* Ca4BiSeSI [I-4m2]: r2SCAN+D4 (remark: doubtful: it includes the strain energy of another functional's geometry) mixing energy relative to Ca4BiSe2I and Ca4BiS2I in the I4/mmm structure -1.728 meV atom⁻¹